DFT results

zero-bias MIM junction of FE Hf₀.₅Zr₀.₅O₂(001) (Pca2_1) with Mo(110) on both sides, 8-cation-layer monodomain film, cation-ordered, sharp interfaces, bcc Mo electrodes strained to the film lattice, 1/2 excess N per terminal cation at the top interface, P referenced to cubic fluorite and directed toward the top electrode by PBEsol on r2SCAN+rVV10 geometries (remark: the same calculation in HSE06 missed its lab check) -> Schottky barrier for electrons ΦBn (P away from the contact) 1.39 eV, n-type Schottky barrier with polarisation pointing towards the interface 1.35 eV, depth of the valence-band maximum below the electrode Fermi level (P away from the interface) 2.66 eV, Schottky barrier for holes ΦBp (P toward the contact) 2.70 eV